Calculated properties

Q: What does DFT-r2SCAN give for the (100) surface of Co2Cu5 (space group C2/m) (4.1 Å film)?
A: The DOS near E_F (about ±0.2 eV) is 0.530 states/eV per atom, the near-E_F spin polarization is -35.21 % and the maximum atom-resolved spin moment is 2.015 μB.

Q: What does r2SCAN+SOC give for the (001) facet of orthorhombic Ti5TaRu6 (space group Immm) (film thickness 6.5 Å) (remark: doubtful)?
A: The DOS near E_F (about ±0.2 eV) is 0.675 states/eV per atom.

Task: estimate the rev-vdW-DF2 result for the (100) facet of tetragonal Ga2SbS4 (space group I4/m) (film thickness 14.4 Å).
Answer: DOS near E_F (about ±0.2 eV) 0.656 states/eV per atom

Task: estimate the DFT-HSE06 result for Zr3NO (space group R-3).
Answer: DOS near E_F (about ±0.2 eV) 0.379 states/eV per atom

Q: What does DFT-PBEsol give for tetragonal YVGe (space group P4/nmm)?
A: The DOS near E_F (about ±0.2 eV) is 0.731 states/eV per atom, the near-E_F spin polarization is 19.53 % and the maximum atom-resolved spin moment is 0.207 μB.

Task: estimate the HISS result for the (100) facet of tetragonal CaPdCuGa2 (space group I-4m2) (film thickness 8.5 Å) (remark: doubtful).
Answer: DOS near E_F (about ±0.2 eV) 0.352 states/eV per atom

Task: estimate the DFT-r2SCAN result for the (101) surface of Sc2HfIn3 (space group P4/mmm) (12.2 Å film).
Answer: DOS near E_F (about ±0.2 eV) 0.793 states/eV per atom

Q: What does WC give for the (010) surface of Mg2ZnSi (space group Amm2) (7.8 Å film)?
A: The DOS near E_F (about ±0.2 eV) is 0.436 states/eV per atom.